DFT results

clean RuAl(110) slab, surface Ru atom (bonded to 6 Al and 4 Ru, and to Cl of the adsorbate; 0.1 Å above the adsorbate-free surface's top heavy atom) beside intact adsorbed SiH3Cl, surface concentration Γ = 1.00 nm⁻²
functional: PBEsol ΔSCF on r2SCAN+rVV10 geometries
remark: its lab check passed, but had no case like this; at best metastable, as a reacted form is lower
core-level Ru 3d5/2 binding-energy shift (relative to the substrate's own line): 0.07 eV

bare Ir(111), Ru atom (bonded to H and 10 C) of intact adsorbed Ru(EtCp)2, coverage 0.98 per nm²
functional: PBEsol ΔSCF on r2SCAN+rVV10 geometries
remark: not checked against measurements; partly dissociated, with a bond stretched by over 18%; at best metastable, as a reacted form is lower; less sure for a transition metal in a compound
core-level Ru 3d5/2 binding-energy shift (relative to Ru bonded to 10 C in gaseous Ru(EtCp)2, after adding the adsorbate-free surface's work function): 0.96 eV